Calculated properties

DFT-PBEsol predicts that Al2GaN3 [I-4m2, tetragonal] (biaxially strained by -3% in the (001) plane) (remark: doubtful) has an effective mass of electrons of 0.38 mₑ.

DFT-r2SCAN predicts that LaLuO3 [P-6m2] has an effective mass of electrons of 0.53 mₑ.

DFT-PBEsol predicts that AgCdCuS4Si [I-4, tetragonal] has an effective mass of electrons of 0.17 mₑ.

MS-B86bl gives B4GaP4Sb [I-4, tetragonal] an effective mass of electrons of 0.31 mₑ.

DFT-PBEsol gives BiBr6CsSr [P312, trigonal] an effective mass of electrons of 1.02 mₑ.

r²SCAN+SOC predicts that Cs3RbCa4As2Sb2 [I4mm] has an effective mass of electrons of 0.26 mₑ.

DFT-r2SCAN predicts that Pb3Se4Zn [Amm2, orthorhombic] has an effective mass of electrons of 0.23 mₑ.

HISS+SOC predicts that Cs4SeTe [P4/mmm, tetragonal] has an effective mass of electrons of 0.34 mₑ.

GLLB-SC predicts that C4Hf2SiTi [P3m1, trigonal] has an effective mass of electrons of 0.60 mₑ.

rSCAN gives H6PdRb2 [Fm-3m, cubic] an effective mass of electrons of 0.69 mₑ.

DFT-PBEsol predicts that CdO4Zn3 [R-3m, rhombohedral] (remark: doubtful: the gap is so narrow that the bands may be inverted) has an effective mass of electrons of 0.16 mₑ.

AK13 predicts that BrCl2F6K3 [C2/m, monoclinic] (remark: doubtful) has an effective mass of electrons of 3.60 mₑ.

rVV10 predicts that InSiTe3 [C2/m, monoclinic] (remark: doubtful) has an effective mass of electrons of 0.07 mₑ.

DFT (LDA) gives CsLiS [P63/mmc, hexagonal] an effective mass of electrons of 0.33 mₑ.

DFT-r2SCAN predicts that BiLiSr [I41md, tetragonal] (remark: doubtful) has an effective mass of electrons of 0.11 mₑ.

HLE16 predicts that Ag3KRb2Sb2 [R-3m, rhombohedral] (remark: doubtful) has an effective mass of electrons of 0.30 mₑ.